Crystal & Space group & System & Method & Remark & Result \\
\hline
Co6WTa & P4/mmm & - & LDA & - & electronic density of states near the Fermi level (within about 0.2 eV) 0.967 states/eV per atom \\
MoHfC2 & P4/mmm & cell parameters taken from TaMoC2 & PBE & - & electronic density of states near the Fermi level (within about 0.2 eV) 0.373 states/eV per atom; average vF 7.019 10⁵ m/s \\
CoMnB2 & Pmn2_1 & - & LDA & - & electronic density of states near the Fermi level (within about 0.2 eV) 0.572 states/eV per atom; near-EF spin polarization -42.03 %; largest local magnetic moment (spin contribution) 1.467 Bohr magnetons \\
TiPb2AsO6 & Fm-3m & under an applied pressure of 4 GPa & LAK & - & electronic density of states near the Fermi level (within about 0.2 eV) 0.143 states/eV per atom \\
PtFeB2 & Amm2 & cell parameters taken from FeNiB2 & PBEsol & - & electronic density of states near the Fermi level (within about 0.2 eV) 0.463 states/eV per atom; average vF 3.152 10⁵ m/s; near-EF spin polarization -20.23 %; largest local magnetic moment (spin contribution) 0.651 Bohr magnetons \\
Al2Ti5C3 MAX phase & - & (0001) biaxial strain, ε = +1% & PBEsol & - & electronic density of states near the Fermi level (within about 0.2 eV) 0.300 states/eV per atom \\
ZnMg & Pm-3m & under an applied pressure of 5 GPa & PBEsol & - & electronic density of states near the Fermi level (within about 0.2 eV) 0.300 states/eV per atom; average vF 12.74 10⁵ m/s \\
titanium monosilicide & Cmmm & initial space group Cmmm & SCAN & - & electronic density of states near the Fermi level (within about 0.2 eV) 0.501 states/eV per atom \\
VHfS4 & - & ultrathin sheet & PBEsol & - & electronic density of states near the Fermi level (within about 0.2 eV) 0.466 states/eV per atom; near-EF spin polarization 77.30 %; largest local magnetic moment (spin contribution) 0.976 Bohr magnetons \\
PbTaS2 & P6_3/mmc & - & SCAN & doubtful & electronic density of states near the Fermi level (within about 0.2 eV) 0.362 states/eV per atom \\
Al8YCa & Cmmm & uniaxially strained by +2.4% along [010] & PW91 & - & electronic density of states near the Fermi level (within about 0.2 eV) 0.491 states/eV per atom \\
MnAgAl4 & I4/mmm & - & PBE & - & electronic density of states near the Fermi level (within about 0.2 eV) 0.393 states/eV per atom; largest local magnetic moment (spin contribution) 1.433 Bohr magnetons \\